Computed values

trigonal ZrV₂O₆H₂ (space group P3̄m1, trigonal), atomically thin sheet, 1 layer; PBE+D3(BJ); VBM depth below vacuum 7.82 eV
rhombohedral GaAl₃Sb₄ (112̄0) (space group R3m, rhombohedral), 10.9 Å film; PBEsol; VBM depth below vacuum 4.77 eV
α-CsHF₂ (100) (space group I4/mcm, tetragonal), 15.3 Å film; LDA; VBM depth below vacuum 7.57 eV
Sn₂S₃Se, neutral Se monovacancy (V_Se) in a sheet, 36-atom cell; HSE03; VBM depth below vacuum 6.19 eV